According to DFT (PBEsol), a neutral Cu vacancy in WMoCuAl5 (space group P4/mmm) (32-atom cell, from the pure elements) has an E_f of 1.49 eV. At the vdW-DF-cx level, B19 MoIr(0 0 1) (space group Pmma, orthorhombic) (4.8 Å film) shows an average DOS within approximately ±0.2 eV of the Fermi level of 1.139 states/eV per atom. At the DFT (PBE) level, a Se_Br center in CsK3Br4 (space group Im-3m, cubic) (12.5% Se) shows a lattice constant a of 8.286 Å, a mean dopant-site bond length (CN = 8) of 3.596 Å and a ΔV_atom/V_atom of -0.192 %. According to DFT (PBEsol), MgCdTe2(11-20) (space group P3m1, trigonal) (4.6 Å film) has an E_vac − E_CBM of 3.20 eV. At the SevenNet-l3i5 (machine-learned potential) level, GaAl5Sb3As3 (space group Pm, monoclinic) shows a compression modulus of 57 GPa. According to rev-vdW-DF2, a Va_W^{×} center (next to 5 S and 1 Se) in NbW3S5Se3 (space group Cm, monoclinic) (24-atom cell, from the pure elements) (remark: doubtful: it includes the strain energy of another functional's geometry) has an E_f of 5.42 eV. According to RPBE, In2Ga2Te3Se (space group Fmm2, orthorhombic) (remark: doubtful: it includes the strain energy of another functional's geometry) has a mixing energy relative to InGaSe2 and InGaTe2 in the I4/mcm structure of 5.774 meV per atom. At the DFT (LDA) level, Cu3TaS2Te2 (space group Cmm2, orthorhombic) shows a cell volume per atom of 21.8 Å³/atom.